Computed values

formula  symmetry  case  functional  remark  result  experiment
Hf<sub>3</sub>Si<sub>2</sub>  P4/mbm  +1% biaxial strain in the (001) plane, other dimensions held  DFT (r2SCAN)  -  frequency of the lowest Γ-point optical mode (negative values denote imaginary frequencies) 98.02 1/cm  -
F<sub>6</sub>Mn<sub>2</sub>Sr  P-31m  -  DFT (r2SCAN)  -  frequency of the lowest Γ-point optical mode (negative values denote imaginary frequencies) 79.03 1/cm  -
Bi<sub>2</sub>KLi<sub>5</sub>  P3m1  -  DFT-PBEsol  -  frequency of the lowest Γ-point optical mode (negative values denote imaginary frequencies) 30.67 1/cm  -
GeHfO<sub>3</sub>  R3m  -  DFT-PBEsol  -  frequency of the lowest Γ-point optical mode (negative values denote imaginary frequencies) 160.8 1/cm; orientationally averaged electronic relative permittivity ε<sub>r</sub>,∞ 4.927; mean long-wavelength refractive index 2.220; birefringence n<sub>∥</sub> − n<sub>⊥</sub> relative to the optic axis -0.089  -
CuPt<sub>4</sub>Ta<sub>3</sub>  Pmmm  on the lattice of Ta3Ru4Cu  hybrid DFT (HSE06)  -  frequency of the lowest Γ-point optical mode (negative values denote imaginary frequencies) -132.2 1/cm  -
Al<sub>2</sub>Ga<sub>2</sub>In<sub>3</sub>P<sub>7</sub>  I-4m2  -  hybrid DFT (HSE06)  -  frequency of the lowest Γ-point optical mode (negative values denote imaginary frequencies) 51.87 1/cm  -
Al<sub>2</sub>CO  P-4m2  -  PET-OMAD-S (machine-learned potential)  -  frequency of the lowest Γ-point optical mode (negative values denote imaginary frequencies) 308.3 1/cm  -
Ge<sub>9</sub>Pb  Cm  -  MACE-MPA-0 (machine-learned potential)  -  frequency of the lowest Γ-point optical mode (negative values denote imaginary frequencies) 49.07 1/cm  -
AuCN  P6mm  -  PET-OMAD-S+D3(BJ) (machine-learned potential)  doubtful: it relaxed to a cell whose proportions differ from the given one's by over 8%  frequency of the lowest Γ-point optical mode (negative values denote imaginary frequencies) 211.4 1/cm  -
W2S3Te  P3m1  -1% uniaxial strain along [11-20]  r²SCAN+D3(BJ)  -  frequency of the lowest Γ-point optical mode (negative values denote imaginary frequencies) 24.91 1/cm  -
TaZnBi  I4/mmm  -  DFT (LDA)  -  frequency of the lowest Γ-point optical mode (negative values denote imaginary frequencies) 73.64 1/cm  -
La<sub>2</sub>MgY  P4mm  +1.6% biaxial strain in the (001) plane, other dimensions held  SOGGA  -  frequency of the lowest Γ-point optical mode (negative values denote imaginary frequencies) 67.20 1/cm  -
BrFK<sub>2</sub>  R-3m  -  DFT (r2SCAN)  -  frequency of the lowest Γ-point optical mode (negative values denote imaginary frequencies) 102.8 1/cm  -
BiLi<sub>2</sub>Rb  R-3m  -  PET-MAD-S 1.6 (machine-learned potential)  -  frequency of the lowest Γ-point optical mode (negative values denote imaginary frequencies) 38.68 1/cm; lattice thermal conductivity (κ<sub>xx</sub> + κ<sub>yy</sub> + κ<sub>zz</sub>)/3 at room temperature 0.915 W/mK; lattice thermal conductivity perpendicular to the c axis at room temperature 1.246 W/mK; c-axis phonon thermal conductivity κ<sub>ph</sub> at room temperature 0.252 W/mK; lattice thermal conductivity (κ<sub>xx</sub> + κ<sub>yy</sub> + κ<sub>zz</sub>)/3 at room temperature with one isotope per element 0.936 W/mK  -
KNbO<sub>3</sub>  R-3  -  DFT (r2SCAN)  -  frequency of the lowest Γ-point optical mode (negative values denote imaginary frequencies) 116.8 1/cm; orientationally averaged electronic relative permittivity ε<sub>r</sub>,∞ 3.588; mean long-wavelength refractive index 1.894; birefringence n<sub>∥</sub> − n<sub>⊥</sub> relative to the optic axis -0.322  KNbO3 (Amm2): electronic permittivity 4.69, refractive index 2.3; KNbO3 (orthorhombic, Amm2): size of the birefringence 0.1323 (single crystal, at 1064 nm)
KNa<sub>2</sub>OPS<sub>3</sub>  Cm  +4.5% biaxial strain in the (001) plane  DFT-PBEsol  -  frequency of the lowest Γ-point optical mode (negative values denote imaginary frequencies) 62.33 1/cm; orientationally averaged electronic relative permittivity ε<sub>r</sub>,∞ 3.515; mean long-wavelength refractive index 1.875  -
Ca<sub>2</sub>Se<sub>5</sub>W  C2  -  DFT (r2SCAN)  -  frequency of the lowest Γ-point optical mode (negative values denote imaginary frequencies) 34.78 1/cm  -
CaAlF6  Fm-3m  +1.5% uniaxial strain along [111]  DFT-PBEsol  -  frequency of the lowest Γ-point optical mode (negative values denote imaginary frequencies) 46.65 1/cm  -
tetragonal Ni<sub>3</sub>Ta  -  -  DFT (LDA)  -  frequency of the lowest Γ-point optical mode (negative values denote imaginary frequencies) 170.8 1/cm  -
Be2CdZn2S5  R3m  on the lattice of Be2CdZn2Se5  DFT-PBEsol  -  frequency of the lowest Γ-point optical mode (negative values denote imaginary frequencies) 44.87 1/cm; orientationally averaged electronic relative permittivity ε<sub>r</sub>,∞ 5.873; mean long-wavelength refractive index 2.424; birefringence n<sub>∥</sub> − n<sub>⊥</sub> relative to the optic axis 0.056  -
Al<sub>4</sub>AsIn<sub>2</sub>P<sub>3</sub>Sb<sub>2</sub>  C2  -  PET-OMat-S+D3(BJ) (machine-learned potential)  -  frequency of the lowest Γ-point optical mode (negative values denote imaginary frequencies) 38.35 1/cm  -
TaWVC3  R3  -  DFT-PBEsol  -  frequency of the lowest Γ-point optical mode (negative values denote imaginary frequencies) 192.2 1/cm; 300 K lattice-scattering resistivity in the basal plane 39.08 μΩ·cm; ρ<sub>c</sub> (phonon-limited, 300 K) 50.45 μΩ·cm; λ<sub>e</sub>-ph 0.873; electron MFP at room temperature 2.101 nm  -
B<sub>2</sub>Co<sub>3</sub>Sc  P6/mmm  +1% uniaxial strain along [11-20]  hybrid DFT (HSE06)  -  frequency of the lowest Γ-point optical mode (negative values denote imaginary frequencies) 147.0 1/cm  -
Ga<sub>2</sub>MgTi  P4/mmm  -  MACE-MPA-0 (machine-learned potential)  -  frequency of the lowest Γ-point optical mode (negative values denote imaginary frequencies) 125.1 1/cm  -